When RuNiAl2 (P4/mmm) (+3% biaxial strain in the (001) plane) is calculated with r2SCAN, the cell volume per atom is 13 A^3/atom.